hydroxylated monoclinic ZrO₂(1̄11) surface (4.5 bridging OH/nm²), Ta atom (in C12H29N3Ta; bonded to 3 N, and to 2 O of the surface) of the adsorbed product of the step O-H* + Ta(NtBu)(NEt2)3 → O-Ta(NtBu)(NEt2)2* + HNEt2, surface coverage 0.75 nm⁻² by PBEsol ΔSCF on r²SCAN+rVV10 geometries (remark: not checked against measurements; the product may have lower forms; less sure for a transition metal in a compound) -> core-level Ta 4f7/2 binding-energy shift (relative to Ta bonded to 4 N in gaseous Ta(NtBu)(NEt2)3) 0.42 eV
bare θ-TaN(0001), ending in Ta, surface Ta atom (bonded to 3 N, and to N of the adsorbate; 0.1 Å above the adsorbate-free surface's top heavy atom) beside reacted SiMe2(NMe2)2 (split into C4H12NSi (on Ta) and C2H6N (on Ta)), surface coverage 1.12 nm⁻² by RPBE ΔSCF on r²SCAN+rVV10 geometries (remark: its lab check passed, but had no case like this; the surface is metastable, as it has a lower form; other products may be lower) -> Ta 4f7/2 binding energy shift relative to the substrate peak -0.68 eV
amorphous Ta2O5 with 4.7 OH per nm², Ta atom (in C12H29N3Ta; bonded to 3 N, and to 2 O of the surface) of the adsorbed product of the step O-H* + Ta(NtBu)(NEt2)3 → O-Ta(NtBu)(NEt2)2* + HNEt2, coverage 0.79 per nm² by PBEsol ΔSCF on r²SCAN+rVV10 geometries (remark: not checked against measurements; one small patch, and a learned potential made the glass; the surface is metastable, as it has a lower form; the product may have lower forms; less sure for a transition metal in a compound) -> core-level Ta 4f7/2 binding-energy shift (relative to Ta bonded to 4 N in gaseous Ta(NtBu)(NEt2)3) -0.54 eV
anatase TiO₂(001) hydroxylated to 4.7 terminal OH groups/nm², Ta atom (in C10H31N5Ta; bonded to 5 N, and to O of the surface) of reacted Ta(NMe2)5 (turned into C10H31N5Ta (with H from the slab, on O)), surface coverage 0.78 nm⁻² by PBEsol ΔSCF on r²SCAN+rVV10 geometries (remark: not checked against measurements; the real surface's full reconstruction is left out; other products may be lower; less sure for a transition metal in a compound) -> core-level Ta 4f7/2 binding-energy shift relative to Ta bonded to 5 N in gaseous Ta(NMe2)5 0.42 eV